First-principles data

Ti2Ni2CuAl5 [P4/mbm], (100) surface, 8.7 Å film by hybrid DFT (HSE06) (remark: doubtful: it includes the strain energy of another functional's geometry) -> surface energy 2.04 J m-2
FNaO4SZn [C2/c, No. 15] by hybrid DFT (HSE06) -> calculated largest Eg near the Fermi energy 6.571 eV, calculated occupied-unoccupied gap 6.571 eV
KP2Rh2 [I4/mmm, No. 139], (101) facet, d_slab = 11.1 Å by vdW-DF-cx (remark: doubtful: it includes the strain energy of another functional's geometry) -> surface energy 1.25 J m-2
elemental chromium [Pm-3n, No. 223], Al_Cr (12-fold site), 1 of 32 replaced by DFT (r2SCAN) -> density of states within about 0.4 eV of the Fermi energy 0.787 states/eV per atom
AgGaP2S6 [C2] by DFT (r2SCAN) -> effective mass of electrons 0.41 m_e
Hf3SnTe4 [I4mm, No. 107] by r2SCAN+rVV10 -> crystal density 9.155 g/cm³, mean distance to the closest neighbouring atom 2.944 Å, unit-cell parameter a 5.330 Å, unit-cell edge length c 14.87 Å, mean bond length at the Hf site for 9-fold coordination 3.063 Å, mean bond length at the Sn site for 9-fold coordination 3.057 Å
BaCu2Sb2Se6 [P-1, No. 2], (010) facet, d_slab = 20.4 Å by DFT (PBEsol) -> CBM depth below vacuum 4.88 eV
Rh4Sc5Sn [P4/mmm, No. 123], neutral Rh_Sn, 40 atoms per supercell by r2SCAN+rVV10 -> density of states within about 0.4 eV of the Fermi energy 0.401 states/eV per atom
CGe4Si5 [I-4, No. 82], neutral V_C, 40-atom cell, μi = μi(pure element) by PET-OMAD-S (machine-learned potential) -> defect formation energy 1.55 eV
rocksalt columbium carbide [Fm-3m, No. 225] by SCAN -> density of states within about 0.4 eV of the Fermi energy 0.353 states/eV per atom
BrClRbTl [P4/mmm, No. 123], neutral V_Tl, 32-atom cell, μi = μi(pure element) by hybrid DFT (HSE06) (remark: doubtful: it includes the strain energy of another functional's geometry) -> defect formation energy 2.59 eV
BeHgTe3Zn [Imm2, No. 44] by hybrid DFT (HSE06) -> unit-cell parameter a 4.282 Å, b 4.290 Å, unit-cell edge length c 18.67 Å, crystal density 6.369 g/cm³, mean distance to the closest neighbouring atom 2.600 Å, shortest interatomic distance 2.500 Å
AlPt2Y [R-3m, No. 166], (11-20) facet, d_slab = 8.7 Å by DFT (r2SCAN) -> surface energy 1.53 J m-2
Ba3Cu2Si4 [C2/m, No. 12], (001) facet, d_slab = 8.7 Å by DFT (PBEsol) -> vacuum work function 3.09 eV
Ag3Ca4PdZn2 [C2, No. 5] by optB88-vdW (remark: doubtful: it includes the strain energy of another functional's geometry) -> E_f -0.45 eV/atom
ordered Mg0.4Cd0.2Zn0.4S [I-4m2, No. 119], (100) facet, d_slab = 3.9 Å by HSEsol -> CBM depth below vacuum 3.12 eV